DFT results

At the MACE-MPA-0 (machine-learned potential) level, Rb4Hg2O (C2/m) shows an E_form of -0.6 eV per atom.
According to HSE06, ordered Cd0.6Zn0.4Te (Cm) has an E_form of -0.6 eV per atom.
At the optB88-vdW level, VIr2 (I41/amd) (remark: doubtful: it includes the strain energy of another functional's geometry) shows an E_form of -0.5 eV per atom.
At the OFR2 level, ordered Mg0.5Cd0.5Se0.5Te0.5 (R3m) (remark: doubtful: it includes the strain energy of another functional's geometry) shows an E_form of -0.8 eV per atom.